| compound | symmetry | functional | remark | mixing energy relative to SrPd2Bi and SrPd2Sb in the Pmmn structure [meV per atom] |
|---|---|---|---|---|
| Sr2Pd4BiSb | C2/c, no. 15 | r²SCAN+SOC | doubtful: it includes the strain energy of another functional's geometry | -0.845 |